DFT results

perfect face-centred cubic Cu, ideal tension perpendicular to (55-1), 0 K, in-plane lattice held, zero shear strain, minimum-size cell with no slip freedom
functional: RPBE
remark: not checked against measurements
theoretical tensile strength (peak normal stress): 16.6 GPa

gallium nitride (GaN) in #216, under [100] uniaxial tensile stress
functional: HSE06 on r2SCAN geometries
remark: the same calculation in r2SCAN missed its lab check; in r2SCAN an instability sets in before the peak
ideal tensile strength estimated at the r2SCAN peak strain: 82.5 GPa

Mo in Im-3m, ordered alloy with Ru on 1 of 16 Mo sites, neutral Mo15Ru cell of symmetry Pm-3m, in tension along [100], other stresses relaxed
functional: GGA-PBEsol
remark: not checked against measurements; earlier instabilities weren't tested
ideal tensile strength (first maximum of the true stress): 26.0 GPa
nominal tensile strain at the stress maximum: 11.2 %
change in ideal tensile strength relative to the pure host: -13.7 %

NbN in Fm-3m, in tension along [211], other stresses relaxed
functional: r2SCAN meta-GGA
remark: this method missed its lab check; in r2SCAN the structure is unstable, or nearly so, even before it's strained; earlier instabilities weren't tested
ideal tensile strength (first maximum of the true stress): 38.0 GPa
theoretical strength as a fraction of the modulus of elasticity E: 0.170

ZrAl3 in I4/mmm, D023 structure, in tension along [001], other stresses relaxed
functional: GGA-PBEsol
remark: the same calculation in r2SCAN missed its lab check; in r2SCAN an instability sets in before the peak
ideal tensile strength (first maximum of the true stress): 21.3 GPa

Ni-Al compound Ni2Al3 in #164, D5_13, tensile loading in the [10-10] direction under uniaxial stress
functional: r2SCAN meta-GGA
remark: this method missed its lab check
ideal tensile strength (first maximum of the true stress): 20.5 GPa
theoretical strength as a fraction of the modulus of elasticity E: 0.086

Co in #225, under [110] uniaxial tensile stress
functional: GGA-PBEsol
remark: this method missed its lab check; in PBEsol an instability sets in before the peak
ideal tensile strength (first maximum of the true stress): 13.9 GPa
theoretical strength as a fraction of the modulus of elasticity E: 0.042